Simulation summary

r²SCAN predicts that orthorhombic Al<sub>4</sub>CO<sub>4</sub> (Cmc2<sub>1</sub>) has an orientation-averaged linear CTE (1000 K) of 4.4 ppm/°C and an orientation-averaged linear CTE (1300 K) of 4.5 ppm/°C.
r²SCAN predicts that hexagonal diamond Si (P63/mmc) has an orientation-averaged linear CTE (1000 K) of 4.2 ppm/°C and an orientation-averaged linear CTE (1300 K) of 4.2 ppm/°C.
r²SCAN predicts that olivine-type CaMgGeO<sub>4</sub> has an orientation-averaged linear CTE (1000 K) of 11.6 ppm/°C and an orientation-averaged linear CTE (1300 K) of 11.7 ppm/°C.
r2SCAN+rVV10 gives tetragonal Ga<sub>2</sub>TeS<sub>2</sub> (I4<sub>1</sub>md) an orientation-averaged linear CTE (1000 K) of 9.8 ppm/°C and an orientation-averaged linear CTE (1300 K) of 9.9 ppm/°C.